gaseous ZrF(OH) (name: fluoro(hydroxo)zirconium) was studied in ωB97X-D3(BJ) (remark: a ground state's spin is unsure), where its zero-point energy equals 0.384 eV.

Within ωB97X-D3(BJ), gaseous WH2Cl4 (name: tetrachlorodihydridotungsten) is found to have a zero-point energy of 0.605 eV, a lowest harmonic wavenumber of 85 cm-1 and a highest harmonic wavenumber of 2192 cm-1.

gaseous Sn(tBu)(NMe2)2⁺ (singlet, cation of: (tert-butyl)bis(dimethylamido)tin) was studied in ωB97X-D3(BJ), where its zero-point energy equals 7.848 eV.

Within ωB97X-D3(BJ), gaseous CoCl2(tmeda)⁻ (triplet, anion of: dichloro(tetramethylethylenediamine)cobalt) is found to have a zero-point energy of 6.209 eV.

Within ωB97X-D3(BJ), gaseous Ba(OH)⁺ (singlet, cation of: hydroxobarium) is found to have a zero-point energy of 0.339 eV.

gaseous TiF4(NHMe2)⁻ (doublet, anion of: (dimethylamine)tetrafluorotitanium) was studied in ωB97X-D3(BJ), where its zero-point energy equals 2.795 eV.

Within ωB97X-D3(BJ), gaseous HCl⁻ (doublet, in loosely held pieces, anion of: hydrogen chloride) (remark: the ion is at best metastable) is found to have a zero-point energy of 0.031 eV and a harmonic wavenumber of 495 cm-1.

Within ωB97X-D3(BJ), gaseous RhS2⁻ (singlet, anion of: rhodium disulfide) (remark: a ground state's spin is unsure; lacks the spin-orbit correction) is found to have a zero-point energy of 0.068 eV.

Within ωB97X-D3(BJ), gaseous SnH2Me2⁻ (doublet, anion of: dihydridodimethyltin) (remark: the ion is at best metastable) is found to have a zero-point energy of 2.191 eV.

gaseous Ir(CO)(N2)⁻ (singlet, anion of: carbonyl(dinitrogen)iridium) was studied in ωB97X-D3(BJ), where its zero-point energy equals 0.434 eV, its lowest harmonic wavenumber equals 68 cm-1 and its highest harmonic wavenumber equals 2230 cm-1.

gaseous La(iPr-fmd)2⁻ (singlet, anion of: bis(N,N'-diisopropylformamidinato)lanthanum) was studied in ωB97X-D3(BJ), where its zero-point energy equals 11.747 eV.

Within ωB97X-D3(BJ), gaseous SiCl(OSiH3) (name: chloro(siloxo)silicon) is found to have a zero-point energy of 0.872 eV, a lowest harmonic wavenumber of 94 cm-1 and a highest harmonic wavenumber of 2278 cm-1.

Within ωB97X-D3(BJ), gaseous B(SiMe3)Cl2 (name: dichloro(trimethylsilyl)borane) is found to have a zero-point energy of 3.225 eV.

Within ωB97X-D3(BJ), gaseous SO2I2⁺ (doublet, in loosely held pieces, cation of: diiododioxosulfur) is found to have a zero-point energy of 0.239 eV, a lowest harmonic wavenumber of 25 cm-1 and a highest harmonic wavenumber of 1406 cm-1.

gaseous RuH2(CO)2 (name: dicarbonyldihydridoruthenium) was studied in ωB97X-D3(BJ), where its zero-point energy equals 0.877 eV, its lowest harmonic wavenumber equals 78 cm-1 and its highest harmonic wavenumber equals 2255 cm-1.

gaseous Sn(OH)4 (name: tetrahydroxotin) was studied in ωB97X-D3(BJ), where its zero-point energy equals 1.449 eV.

gaseous NbH3⁺ (doublet, cation of: niobium trihydride) was studied in ωB97X-D3(BJ), where its zero-point energy equals 0.468 eV.

gaseous SeMe⁺ (triplet, cation of: methylselenium) was studied in ωB97X-D3(BJ), where its zero-point energy equals 0.974 eV, its lowest harmonic wavenumber equals 632 cm-1 and its highest harmonic wavenumber equals 3141 cm-1.

gaseous Te(OMe) (name: methoxotellurium) was studied in ωB97X-D3(BJ), where its zero-point energy equals 1.129 eV, its lowest harmonic wavenumber equals 93 cm-1 and its highest harmonic wavenumber equals 3139 cm-1.

Within ωB97X-D3(BJ), gaseous AlMe2(acac) (name: (acetylacetonato)dimethylaluminium) is found to have a zero-point energy of 5.061 eV.

gaseous InMe2(Me-amd)⁻ (doublet, rearranged, anion of: (N,N'-dimethylacetamidinato)dimethylindium) was studied in ωB97X-D3(BJ) (remark: the ion is at best metastable), where its zero-point energy equals 5.466 eV.

Within ωB97X-D3(BJ), gaseous BOCl2⁻ (singlet, anion of: dichlorooxoboron) is found to have a zero-point energy of 0.245 eV.

Within ωB97X-D3(BJ), gaseous MgCl(OEt)⁻ (doublet, anion of: chloro(ethoxo)magnesium) is found to have a zero-point energy of 1.911 eV.

gaseous Mo(NtBu)Br (name: bromo(tert-butylimido)molybdenum) was studied in ωB97X-D3(BJ), where its zero-point energy equals 3.479 eV.

Within ωB97X-D3(BJ), gaseous InH2(SMe) (name: dihydrido(methanethiolato)indium) is found to have a zero-point energy of 1.400 eV, a lowest harmonic wavenumber of 34 cm-1 and a highest harmonic wavenumber of 3168 cm-1.

Within ωB97X-D3(BJ), gaseous GaMe2(NMe2) (name: (dimethylamido)dimethylgallium) is found to have a zero-point energy of 4.200 eV.

Within ωB97X-D3(BJ), gaseous FNO⁻ (doublet, much stretched, anion of: nitrosyl fluoride) is found to have a zero-point energy of 0.151 eV.

gaseous ZrCp(NMe2)3⁻ (doublet, anion of: (cyclopentadienyl)tris(dimethylamido)zirconium) was studied in ωB97X-D3(BJ) (remark: the ion is at best metastable), where its zero-point energy equals 8.835 eV.

gaseous Ta(NEtMe)⁺ (quartet, rearranged, cation of: (ethylmethylamido)tantalum) was studied in ωB97X-D3(BJ) (remark: a ground state's spin is unsure), where its zero-point energy equals 3.015 eV.

gaseous Ge(OH)3⁺ (singlet, cation of: trihydroxogermanium) was studied in ωB97X-D3(BJ), where its zero-point energy equals 1.151 eV, its lowest harmonic wavenumber equals 215 cm-1 and its highest harmonic wavenumber equals 3800 cm-1.

gaseous BiPh3⁺ (doublet, cation of: triphenylbismuth) was studied in ωB97X-D3(BJ), where its zero-point energy equals 7.451 eV.

Within ωB97X-D3(BJ), gaseous Ru(CO)3(NCMe)⁺ (doublet, cation of: (acetonitrile)tricarbonylruthenium) is found to have a zero-point energy of 1.985 eV.